DFT results

At the transition-state theory on rev-vdW-DF2//r2SCAN+rVV10 (no better than guessing on published processes) level, the initial uptake of tricarbonyl(trimethylenemethane)ruthenium after the inhibitor aniline (100 Pa; a layer with a one-molecule gap in each cell wherever it stays) on bare Ru(0001) surface relative to amorphous SiO2 with 4.1 OH nm⁻² (under 10 Pa of precursor) (remark: this method missed its lab check on sticking probabilities; first steps on ideal surfaces, not a film's selectivity; one patch of a glass that a learned potential made; the reference surface relaxed to a lower form; the slab has a lower form; this approach missed its lab check on selectivity; uptake on Ru(0001) may be too high) shows a log10 of the uptake rate on Ru(0001) over that on SiO2 (150 °C) of 8.7. At the r2SCAN+rVV10 on rescaled rev-vdW-DF2 geometries level, substitutional I at a site 2.3 Å below the Pt(111) surface (remark: the same calculation in rev-vdW-DF2 missed its lab check on pure metals) shows a substitution energy (I taken from gaseous HI minus ½ H2, Pt returned to solid Pt) of 1.77 eV and a segregation energy (from the like site 4.6 Å deep, negative if this site is favored) of -0.61 eV. According to transition-state theory on r2SCAN+rVV10, bis(tert-butylimido)bis(dimethylamido)molybdenum adsorbed on a full inhibitor layer of trimethoxy(propyl)silane (bound by Si(nPr)(OMe)3 → SiC5H13O2* + CH2O* + ½ H2; 2.0 per nm²), less one molecule per cell, on bare Mo(110) slab (cell footprint 1.54 nm²) (remark: not checked against measurements; it binds more strongly between the inhibitors; rates may be too high at low temperature; with estimated vibrations) has a Arrhenius activation energy of molecular desorption (250 °C) of 1.12 eV, a log10 of the prefactor of molecular desorption in s⁻¹ (250 °C) of 19.7, a log10 of the rate constant of molecular desorption in s⁻¹ (150 °C) of 6.4, a log10 of the rate constant of molecular desorption in s⁻¹ (250 °C) of 8.9 and a log10 of the rate constant of molecular desorption in s⁻¹ (350 °C) of 10.7. At the B2GP-PLYP-D3(BJ)//ωB97X-D3(BJ) level, the gas-phase dissociative ionization e⁻ + Si(allyl)Me3 → SiMe3⁺ + allyl + 2 e⁻ (remark: not checked against measurements) shows a thermochemical threshold energy at 0 K of 9.40 eV. At the PBEsol (partly with r2SCAN force constants) + T-matrix and Boltzmann transport level, B on Zn's site in ZnInGaO4 (R3m) (ordered model, charge +1, no free-carrier scattering, 1e20 defects/cm³) (remark: the same calculation in r2SCAN missed its lab check on dopants that give free carriers; the defect's scattering is probably a little low; the real, disordered material conducts heat much less well) shows a lattice thermal conductivity at 300 K (perpendicular to c) of 20.1 W/(m K) and a lattice thermal conductivity at 300 K (along c) of 15.7 W/(m K). According to r2SCAN on HSE06 geometries, chromium substituting for silicon in 4H-carborundum (P63mc) (4H polytype, charge 0, spin 1, on the quasi-cubic site of Si, about C3v symmetry, nucleus: C with 4 Si at 1.88 to 1.89 Å, 3.64 Å from the atom with the most spin, mean of 6 alike) (remark: in a test radical the isotropic part was over 25% off the all-electron value) has an isotropic ¹³C hyperfine coupling a of 0.23 MHz and an axial ¹³C hyperfine coupling b (A∥ = a + 2b) of 0.45 MHz. At the r2SCAN+rVV10//rev-vdW-DF2 level, W(OH)Cl4* → WOCl4* + H* on W(110) (remark: this method puts whole depositions too far uphill) shows a reaction energy (each species adsorbed separately) of -0.88 eV. At the r²SCAN level, Ti2CN (I41/amd) (an ordered alloy) shows a bulk modulus of 280 GPa. According to r²SCAN, La-doped, O-deficient tetragonal Hf0.5Zr0.5O2 (P42/nmc) with La on 6.25% of cation sites and compensating vacancies on 1.56% of O sites (polar-phase (111) in-plane lattice, ε_∥ = 0%, this phase in its lowest-energy epitaxial orientation, single quasirandom Hf15Zr15La2O63 supercell) (remark: not checked against measurements; the tetragonal cell is distorted, and is tetragonal only on average) has a mean optical permittivity of 4.84. According to r2SCAN+rVV10, wurtzite Al0.67Sc0.33N with Ga on 8.33% of the cation sites ((0001) film at 0% biaxial strain, one quasi-random Al28Sc16Ga4N48 cell) (remark: not checked against measurements) has a static permittivity perpendicular to c (at fixed strain) of 9.58 and a static permittivity along c (at fixed strain) of 13.07. At the r2SCAN+rVV10 level, wurtzite-phase ZnS (fully relaxed cell) (remark: not checked against measurements) shows a longitudinal sound speed along c at open circuit of 6.11 km/s. According to HSE, Pt on Mg's site in MgO (Fm-3m) (in its lowest form at each charge) (remark: not checked against measurements) has a relaxation volume (charge +2, Fermi level at the valence band top) of 4.8 Å³, a relaxation volume (charge +2, Fermi level at the conduction band bottom) of 25.5 Å³, a slope of the formation energy with tensile biaxial strain in the (001) plane (charge +2, Fermi level at the valence band top) of -68 meV/% and a slope of the formation energy with tensile strain under uniaxial stress along [110] (charge +2, Fermi level at the valence band top) of -33 meV/%. According to r2SCAN on PBEsol geometries, amorphous Rh80P20 (melt-quenched) (remark: a learned potential made the glass) has a rough share of the projected density of states at the Fermi level (on Rh) of 99 % and a rough share of the projected density of states at the Fermi level (on P) of 1 %. According to ωB97M-V//ωB97X-D3(BJ), the gas-phase reaction HCl + Si(O)(OSiH3)2 → SiCl(OH)(OSiH3)2 (second reactant: a molecular model of a silanone, which is an Si=O; surface modeled: silica) (remark: not checked against measurements) has a reaction enthalpy at 298 K of -284.2 kJ/mol, a Gibbs energy of reaction at 100 °C and 1 bar of -235.7 kJ/mol, a Gibbs energy of reaction at 200 °C and 1 bar of -222.6 kJ/mol, a Gibbs energy of reaction at 300 °C and 1 bar of -209.5 kJ/mol and a Gibbs energy of reaction at 400 °C and 1 bar of -196.6 kJ/mol. At the r2SCAN-D4//PBE0-D3(BJ) level, the gas-phase reaction Y(NMe2)3 + NH3 → Y(NH2)(NMe2)2 + HNMe2 (remark: not checked against measurements; the saddle lies below the separated products; the reactants first form a complex; the barrier from the reactants' complex may be much higher) shows an activation enthalpy at 298 K (one step, from separated reactants) of -64.6 kJ/mol. According to r²SCAN, dangling bond on a germanium atom with two Ge and one O nearest neighbors, in the vicinity of the GeO2/Ge(001) interface (0.9 Å into the Ge from interface 1, total charge 0, reaction: Ge-H + H2O → Ge-OH + H2) (remark: one path at one site in one model; an end point may not be fully relaxed; the products have a lower arrangement; not checked against measurements) has an energy of the final state relative to the neutral passivated site alone and H2O in the gas of 0.62 eV.